| compound | symmetry | case | theory | result |
|---|---|---|---|---|
| B6Sb5N | P31m | - | DFT (PBE) | hole eff. mass (directional harmonic avg.) 0.327 m_e |
| CaCu2VF8 | I-4 | - | PBE+U | lattice constant a 5.294 Å; cell length c 10.54 Å |
| ScMnGa3 | P4/mmm | - | DFT (PBE) | heat of formation -0.38 eV atom⁻¹ |
| Sc₄Al₃N₇ | Immm | - | DFT (PBEsol) | longest Al–X distance (X = first-shell neighbor) 2.184 Å |
| PbCl2-type calcium fluoride | - | - | DFT (PBEsol) | hole eff. mass (directional harmonic avg.) 2.148 m_e |
| hexagonal close-packed ruthenium metal | - | - | WC | lowest optical-branch frequency at the BZ center (negative for an imaginary mode) 195.1 1/cm |
| SnGa₄Te₇ | P-3m1 | - | PBE+D3 | N(E) within ~0.4 eV of EF 0.428 states/eV per atom |
| ScAlP₂ | P4/mmm | - | SevenNet-l3i5 (machine-learned potential) | lowest optical-branch frequency at the BZ center (negative for an imaginary mode) 76.74 1/cm |
| CdHgS2 | P3m1 | - | DFT (PBEsol) | volume 25.0 Å³ per atom |
| Hf4AlN3 | P63/mmc | on the lattice of Ti4AlN3 | DFT (PBE) | calculated Eg 0.00 eV |
| Ti₂WRu₃ | Cmmm | -1.5% uniaxial strain along [100] | PET-MAD-S 1.6 (machine-learned potential) | volume 14.7 Å³ per atom |
| Fe₃Co₂Mn | P4/mmm | on the lattice of Fe3Co2Pt | DFT (LDA) | calculated Eg 0.00 eV |